DFT results

At the r2SCAN+D3(BJ) level, Hf₂Ta₂Se₇Te (Pm) shows a unit-cell edge length a of 6.312 angstrom, a b lattice parameter of 3.640 angstrom and a c-axis lattice parameter of 12.68 angstrom.